Simulation summary

When Cs2SiCl5Br (space group I4mm) is calculated with rMGGAC (remark: doubtful), the harmonic average of the effective mass of holes over crystal directions is 1.809 mₑ. We ran r2SCAN on Sr2AlGeP (space group P2_1/m, #11) (remark: doubtful: the gap is so narrow that the bands may be inverted) and found that its harmonic average of the effective mass of holes over crystal directions is 0.246 mₑ. We ran PBEsol on KLi6AsO6 (space group R-3m, #166) and found that its harmonic average of the effective mass of holes over crystal directions is 1.689 mₑ, its Voigt–Reuss–Hill shear modulus is 58.55 GPa, its modulus of elasticity (Hill average) is 146.7 GPa, its second-order elastic constant C11 is 173.4 GPa and its second-order elastic constant C12 is 68.68 GPa. When CsCuSe (space group Cmcm, #63) is calculated with r2SCAN, the harmonic average of the effective mass of holes over crystal directions is 1.335 mₑ. We ran PBEsol on MgCd2ZnSTe3 (space group Amm2) (remark: doubtful: the gap is so narrow that the bands may be inverted) and found that its harmonic average of the effective mass of holes over crystal directions is 0.160 mₑ. When Au2AlGaS4 (space group I-4, #82) is calculated with AM05, the harmonic average of the effective mass of holes over crystal directions is 0.236 mₑ. When Ba4N2HI (space group R-3m, #166) is calculated with LDA, the harmonic average of the effective mass of holes over crystal directions is 1.011 mₑ. We ran optPBE-vdW on CsRbBr2F2 (space group I4mm, #107) and found that its harmonic average of the effective mass of holes over crystal directions is 2.595 mₑ, its Voigt–Reuss–Hill shear modulus is 7.14 GPa, its modulus of elasticity (Hill average) is 19.15 GPa, its second-order elastic constant C11 is 29.22 GPa and its second-order elastic constant C12 is 14.02 GPa. When HfZrS3Se (space group Pm, #6) is calculated with r2SCAN+D3(BJ), the harmonic average of the effective mass of holes over crystal directions is 0.758 mₑ. We ran r2SCAN on Mg2VO3 (space group Immm, #71) (remark: doubtful) and found that its harmonic average of the effective mass of holes over crystal directions is 3.255 mₑ. We ran PBEsol on Na2YBiTe2Se2 (space group P2/m, #10) and found that its harmonic average of the effective mass of holes over crystal directions is 0.574 mₑ, its Voigt–Reuss–Hill shear modulus is 20.30 GPa, its modulus of elasticity (Hill average) is 50.76 GPa, its highest Γ-point phonon frequency of the simulation cell is 189.5 cm⁻¹, its enthalpy of mixing ΔH_mix from the P2/m end members Na2YBiSe4 and Na2YBiTe4 is 16.48 meV per atom and its Hill-averaged Poisson ratio is 0.250. When RbNa2SbO4 (space group I-42m, #121) is calculated with PBEsol (remark: doubtful), the harmonic average of the effective mass of holes over crystal directions is 3.248 mₑ. We ran PBEsol on Cd2ZnHgTe4 (space group Pm, #6) and found that its harmonic average of the effective mass of holes over crystal directions is 0.094 mₑ, its Voigt–Reuss–Hill shear modulus is 15.42 GPa, its modulus of elasticity (Hill average) is 41.31 GPa, its highest Γ-point phonon frequency of the simulation cell is 172.9 cm⁻¹, its enthalpy of mixing ΔH_mix from the Pmc21 end members CdHgTe2 and CdZnTe2 is 5.781 meV per atom and its Hill-averaged Poisson ratio is 0.339. We ran r2SCAN+D3(BJ) on CaZn4O5 (space group I4/mmm) and found that its harmonic average of the effective mass of holes over crystal directions is 1.056 mₑ. We ran r2SCAN on RbBeBr2Cl (space group Cmc2_1, #36) (remark: doubtful) and found that its harmonic average of the effective mass of holes over crystal directions is 1.726 mₑ. We ran PBEsol on RbLaIn2Cl6 (space group R3) and found that its harmonic average of the effective mass of holes over crystal directions is 1.712 mₑ, its Voigt–Reuss–Hill shear modulus is 2.85 GPa, its modulus of elasticity (Hill average) is 7.96 GPa, its second-order elastic constant C11 is 22.57 GPa, its second-order elastic constant C12 is 18.48 GPa and its second-order elastic constant C13 is 10.28 GPa. We ran PBEsol on BeCdSi2As4 (space group I-4, #82) and found that its harmonic average of the effective mass of holes over crystal directions is 0.194 mₑ, its Voigt–Reuss–Hill shear modulus is 42.66 GPa, its modulus of elasticity (Hill average) is 107.3 GPa, its second-order elastic constant C11 is 113.8 GPa and its second-order elastic constant C12 is 52.27 GPa. When HfSn2S6 (space group R-3, #148) is calculated with rVV10, the harmonic average of the effective mass of holes over crystal directions is 0.470 mₑ, the Voigt–Reuss–Hill shear modulus is 18.99 GPa, the modulus of elasticity (Hill average) is 48.31 GPa, the second-order elastic constant C11 is 108.0 GPa and the second-order elastic constant C12 is 35.07 GPa. We ran MS2 on La4O4BrClI2 (space group I4mm, #107) (remark: doubtful) and found that its harmonic average of the effective mass of holes over crystal directions is 0.837 mₑ. We ran v2-sregTM on SnSi4C5 (space group I-4) and found that its harmonic average of the effective mass of holes over crystal directions is 0.482 mₑ. When Cs2TeCl4Br2 (space group I4/mmm) is calculated with HLE16, the harmonic average of the effective mass of holes over crystal directions is 2.209 mₑ. When Lu2TaNbO8 (space group I-4, #82) is calculated with LDA, the harmonic average of the effective mass of holes over crystal directions is 1.942 mₑ. We ran PBEsol on Fr2AsOF5 (space group I4mm, #107) (remark: doubtful) and found that its harmonic average of the effective mass of holes over crystal directions is 2.575 mₑ. We ran SG4 on SrCaSc2P2O2 (space group Pm) and found that its harmonic average of the effective mass of holes over crystal directions is 0.471 mₑ, its Voigt–Reuss–Hill shear modulus is 12.73 GPa, its modulus of elasticity (Hill average) is 35.38 GPa, its highest Γ-point phonon frequency of the simulation cell is 584.5 cm⁻¹, its Hill-averaged Poisson ratio is 0.389 and its longitudinal sound speed in the polycrystalline material is 4.881 km/s.